optB88-vdW//rev-vdW-DF2 predicts that the reaction Al(CH3CH(CH2)CH3)(Me-amd)* → Al(CH3CH(CH2)CH3)* + Me-amd* on Al-terminated θ-CuAl2(001) (Me-amd: N,N'-dimethylacetamidinate) (remark: this method puts whole depositions too far uphill) has a reaction energy for separately adsorbed reactants and products of 0.25 eV. transition-state theory on rev-vdW-DF2//r²SCAN+rVV10 predicts that the etch step (*O)3Si(OH) + HF(g) + H2O(g) → (*O)2SiF(OH) + *OH + H2O(g) (HF breaking the Si-O back bond, with H2O as the proton's relay) on a-SiO2 (1.4 free OH nm⁻²) (initial d(Si-O) = 1.62, 1.63, 1.65, 1.66 Å at the reacting Si, 1.66 Å bond broken, cell area 1.45 nm²) (remark: r2SCAN+rVV10 missed its lab check on barriers; a lower adsorbed state, with the proton already passed, may exist; one patch of a glass that a learned potential made; one site of one small amorphous model; the surface is metastable, as it has a lower form) has a log₁₀[k(25 °C)/s⁻¹] for reaction from the adsorbed complex of 3.0, a log₁₀[k(250 °C)/s⁻¹] for reaction from the adsorbed complex of 6.8 and a log₁₀[k(600 °C)/s⁻¹] for reaction from the adsorbed complex of 8.7. DFT (PBEsol) predicts that HfO2:Nb,N (antipolar Pbca, Nb = 6.25% of cations, N = 3.12% of anions) (zero stress, one Hf30Nb2O62N2 special quasirandom structure (SQS)) (remark: not checked against measurements) has a total energy relative to the ferroelectric orthorhombic phase (Pca21) of -14.5 meV per formula unit. RPBE//rev-vdW-DF2 predicts that C6H6_ads on iridium (211) (remark: the same calculation in rev-vdW-DF2 missed its lab check) has an E_ads (negative if bound) of -1.11 eV and a formation energy with CH4(g) and H2(g) as reference states of 5.89 eV. DD-PBE0 on HSE06 geometries gives the C_i defect in alpha-alumina (charge +1, spin 1/2, about C1 symmetry, nucleus: O with 1 C at 1.45 Å and 3 Al at 1.94 to 2.08 Å, 1.45 Å from the atom with the most spin) (remark: this charge is never the stable one) an isotropic hyperfine parameter a for ¹⁷O of -9.46 MHz, a ¹⁷O anisotropic hfi parameter (A∥ − a)/2 of -9.01 MHz, an e²qQ/h for ¹⁷O of -6.81 MHz and an integrated spin magnetization in the atom's Voronoi volume of 0.046 electrons. ωB97M-V//r²SCAN+rVV10 gives the reaction O-H* + Hf(NMe2)4 → O-Hf(NMe2)3* + HNMe2 (Hf(NMe2)4 = tetrakis(dimethylamido)hafnium) at a full inhibitor layer of trimethoxy(propyl)silane (bound by Si(nPr)(OMe)3 + H* → SiC5H13O2* + CH4O; 2.5 per nm²), less one molecule per cell, on amorphous HfO2 with 6.7 OH per nm² (1.19 nm² cell) (remark: not checked against measurements; one patch of a glass that a learned potential made; the top may be a constrained point on the way into the layer) a ΔETS (vs. separated reactants) of -0.47 eV and a ΔETS = ETS(with inhibitor) − ETS(without inhibitor), best site on each surface of 1.65 eV. ωB97M-V/SMD//B3LYP-D4 gives the first transition state in the aqueous oxidation of the Si-Si bond of SiH3-SiH3 (a cluster model of silicon) by H2O2 with NH3 (3 further explicit waters, etchant at 1 mol/L, its parts already together, multistep oxidation; at this point: Si-O forms) a Wiberg bond order between the central Si and the leaving Si of 0.99, an IAO charge on the central Si atom of 0.47 e, a net atomic charge of the leaving Si from IAO population analysis of 0.36 e and a WBI(Si–O, forming) of 0.23. LAK on r²SCAN geometries predicts that an O atom (neighbours In at 2.16 Å (which has 5 O), In at 2.17 Å (6 O), In at 2.28 Å (4 O), In at 2.59 Å (5 O); 3.4 Å from the defect) at an O vacancy (charge 0; the missing O was bonded to 2 In and 2 Ga; nearest metals In at 2.1 Å, In at 2.1 Å, Ga at 2.1 Å, Ga at 2.4 Å and In at 3.5 Å) in amorphous oxide with a metal composition of In:Ga:Zn = 3:2:1 (remark: such values missed their lab check; a learned potential made the glass) has a nuclear quadrupole coupling constant C_Q of ¹⁷O of 3.55 MHz and an asymmetry ηQ of the quadrupole coupling tensor of 0.32. r²SCAN ΔSCF on r²SCAN+rVV10 geometries predicts that a C atom (bonded to O and Mo; one of 4 alike) of intact adsorbed Mo(CO)6 on NiAl(110) (clean surface) (adsorbed at an areal density of 1.08/nm²) (remark: its lab check passed, but had no case like this; at best metastable, as a reacted form is lower) has a C 1s core-level binding energy (CLBE, Fermi-level reference, aligned to one measured peak) of 286.23 eV. PBE0-D3(BJ)//ωB97X-D3(BJ) predicts that gas-phase RhF2(NH2) fragmenting into RhF(NH2) and atomic fluorine (remark: not checked against measurements; a ground state's spin is unsure) has a bond dissociation energy at 0 K of 3.42 eV. optB88-vdW//r²SCAN+rVV10 predicts that the reaction HfCpCl3 → C5H4Cl3Hf* + H* (by C-H scission; HfCpCl3 = trichloro(cyclopentadienyl)hafnium) on bare Mo(110) (1.12 nm² cell) (remark: r2SCAN+rVV10 missed its lab check on barriers; a lower path may exist; other bonds change too; the adsorbed molecule has a nearly broken bond) has a ΔE‡ (from the adsorbed state) of 0.50 eV. r²SCAN with HSE06 band edges gives the Ga_Mg defect in magnesium aluminate spinel (remark: a further charge may be stable; this method missed its lab check) a q_max (stable charge states) of 1 e and a lowest stable charge state q of 0.00 e. transition-state theory on optB88-vdW//r²SCAN+rVV10 gives the reaction SiH2I2 → SiH2I* + I* at a full inhibitor layer of aniline (bound by aniline → C6H6N* + ½ H2; 4.5 per nm²), less one molecule per cell, on clean (100)-oriented TiN surface (in-plane cell area 1.78 nm², pressure of the gas 10 Pa) (remark: not checked against measurements; an unconfirmed saddle; the product can fall back, so it assumes a further step that takes 1 s; with estimated vibrations) a log10 of the site-normalised net rate (s⁻¹) at 250 °C, parallel reactions not considered of -5.6, a log10 of the site-normalised net rate (s⁻¹) at 400 °C, parallel reactions not considered of -7.2 and a log10 of the site-normalised net rate (s⁻¹) at 550 °C, parallel reactions not considered of -8.2. r²SCAN+rVV10 gives the reaction Cu* + CH3OH(g) → Cu(OCH3)* + H* (on O) at a top Cu atom (originally bonded to 1 O) on bare Cu2O(111) (1.24 nm² cell) (remark: not checked against measurements; its electronic state is in doubt) a reaction energy for uptake of the ligand of -0.73 eV. scalar-relativistic CCSD(T) gives a single gas-phase pair of neutral Fe and Bi atoms (collision: head-on, energy: CM frame, electronic state: lowest found) (remark: not checked against measurements; lacks spin-orbit coupling, which matters here; less sure, as one determinant describes the pair poorly) an apsis of the collision at 30 eV of 1.447 Å. HSE06 + a hydrogenic model with r²SCAN's band mass predicts that the Na_i defect in anatase titanium dioxide (remark: a lower state may be missing; the host's gap is unsure; this method missed its lab check) has a (+1/0) level relative to the valence band maximum of 3.68 eV and a (+1/0) level's depth below the conduction band minimum of 0.00 eV. ωB97X-D3(BJ) predicts that gaseous TiH2⁺ (quartet, rearranged, cation of: titanium dihydride) has a Hirshfeld charge q(Ti) of 0.85 e, a per-atom H Hirshfeld charge of 0.07 e, an integrated spin density on the Ti atom (Hirshfeld partitioning) of 2.90 and a Hirshfeld spin density on each hydrogen atom of 0.05. r²SCAN+rVV10 predicts that the reaction SiH4(g) → SiH3* + H* (dissociative adsorption) at two bonded surface atoms (bare Si and bare Si) on hydrogen-passivated silicon (110) surface outside the reaction site (A = 1.25 nm² per surface cell) has a length of the newly formed Si-Si bond in the product of 2.36 Å and a H-Si internuclear distance across the new bond in the optimized product structure of 1.50 Å. r²SCAN+rVV10//rev-vdW-DF2 gives the elementary step CH3CHCH* + * → CH3CCH* + H* on Ni(111) (remark: not checked against measurements) a reaction energy for separately adsorbed reactants and products of -0.60 eV. ωB97M-V/C-PCM//B3LYP-D4 predicts that the aqueous cleavage of the Si-O bond of Si(OH)F2-OSiH3 (a cluster model of SiO2) by HF with H3PO4 (3 further explicit waters, etchant at 1 mol/L, its parts already together, associative path) (remark: this method missed its lab check) has a Gibbs energy of activation at 25 °C taken as the largest increase from the reactants or any preceding minimum of 61.0 kJ/mol and a decadic logarithm of the Eyring–Polanyi rate per bond in s⁻¹ at 25 °C with the pre-formed etchant complex at 1 mol dm⁻³ of 2.1. DFT (r2SCAN) predicts that glide on (111) with slip vector 1/2[1-10] in TiAl (titanium aluminide) (P4/mmm, No. 123) (εxx = εyy = +2%, with x and y in the plane) (remark: not checked against measurements; a lower, probably false magnetic state was set aside) has an unstable stacking fault energy γ_usf with relaxation only normal to the slip plane of 1007 mJ/m² and a position of the unstable stacking fault as a fraction of the slip vector (normal relaxation only) of 0.5. PBE0-D3(BJ)//ωB97X-D3(BJ) predicts that the gas-phase dissociative electron attachment e⁻ + Mo(NH2)2 → Mo(NH2)⁻ + NH2 (remark: not checked against measurements) has a reaction threshold energy from thermochemistry at 0 K of 3.13 eV. transition-state theory on PBEsol with r²SCAN+rVV10's prefactor gives a single Au adatom at a B step (with a triangular microfacet) of Au(111) (remark: the same calculation in r2SCAN+rVV10 missed its lab check on barriers; only a scale, as the barrier is under 3 kT) an adatom jump rate per path on the terrace at 250 °C of 9.6e+10 s⁻¹ and an adatom jump rate per path on the terrace at 400 °C of 1.7e+11 s⁻¹. scalar-relativistic r²SCAN gives a single gas-phase pair of neutral Ru and Re atoms (lowest state found, E_int/Vnn, with Vnn the nuclear repulsion energy) (remark: not checked against measurements; lacks spin-orbit coupling, which matters here) a screening function φ(1.8 Å) of -6.01e-05 and a screening function φ(2 Å) of -0.000121.